DFT results

Formula, Space group, System, Method, Result
CdYKTe3, "Cmcm, orthorhombic", -, r2SCAN+rVV10, computed direct gap Eg^dir 1.87 eV
Co4Fe3H, "I4/mmm, tetragonal", -, PBE, mean atomic volume 10.3 A^3/atom
BaAg2, Imma, -, PBEsol, mass per unit volume 7.31 g/cc; N(EF) 0.34 per eV per atom
Y3Ge5, P-62c, -, r2SCAN, magnetic moment 0.00 μ_B/atom
YSb4Te3, "Pm-3m, cubic", -, PBE, mass per unit volume 6.33 g/cc; energy relative to competing phases 208 meV/atom; energy of cohesion 3.06 eV per atom; N(EF) 0.88 per eV per atom
Sn2PS, "R-3m, rhombohedral", -, r2SCAN, mass per unit volume 5.50 g/cc; N(EF) 0.418 per eV per atom
PtMgI6, "P-31m, trigonal", -, optB86b-vdW, computed band gap 0.80 eV
CdBaTe2, "P21/c, monoclinic", -, r2SCAN+rVV10, enthalpy of formation -1.25 eV per atom
Mn5Tl3O14, "R-3m, rhombohedral", -, r2SCAN+U, mass per unit volume 7.82 g/cc; energy relative to competing phases 36 meV/atom
Sr2MgWO6, I4/m, -, "r2SCAN with independent particles and HSE06's gap, at long wavelengths", Δn(ω→0) in the IPA 0.007; n(0) (IPA) 2.04
Ag5NaAs, "P4/nmm, tetragonal", -, r2SCAN+rVV10, plasma frequency maximized over polarization directions 5.43 eV; plasma frequency spread Δωp (max − min) 2.99 eV
HfTe3 (hafnium tritelluride), "P21/m, monoclinic", "wavelength: 633, thickness: 10", r2SCAN, "smallest eigenvalue of the plasma frequency tensor 0.77 eV; reflectivity at 633 nm 41 %; localized surface plasmon resonance quality factor −ε1/ε2 at 633 nm 0.00; CIE L* 67; a* (+ red, − green) 1; b* (yellowness/blueness) 8"
AgHgAuI4, I-4, -, r2SCAN+rVV10, mass per unit volume 6.72 g/cc; energy relative to competing phases 61 meV/atom; energy of cohesion 2.11 eV per atom
Li2RhBeP2, P-4m2, -, r2SCAN, magnetic moment 0.00 μ_B/atom
PbScInS4, Pnma, -, r2SCAN+rVV10, mean atomic volume 21.7 A^3/atom
CdLi4Sb2, "Pmn21, orthorhombic", -, r2SCAN+rVV10, mass per unit volume 4.47 g/cc; energy of cohesion 2.53 eV per atom